Q: What does r2SCAN give for Sc8Hf (space group I4/mmm)?
A: The states at Fermi level with spin-orbit coupling is 1.30 per eV per atom and the cohesive energy with spin-orbit coupling is 4.15 eV/atom.

Q: What does r2SCAN give for Hf1 Nb3 (space group Immm, no. 71)?
A: The states at Fermi level with spin-orbit coupling is 1.42 per eV per atom and the cohesive energy with spin-orbit coupling is 6.23 eV/atom.

Task: estimate the r2SCAN result for La2 Ni3 Os1 Si4 (space group P$\bar{4}$m2, no. 115).
Answer: states at Fermi level with spin-orbit coupling 0.37 per eV per atom and cohesive energy with spin-orbit coupling 5.56 eV/atom

Q: What does r2SCAN give for Al5 Au4 Ca2 (space group Fmmm, no. 69)?
A: The states at Fermi level with spin-orbit coupling is 0.26 per eV per atom.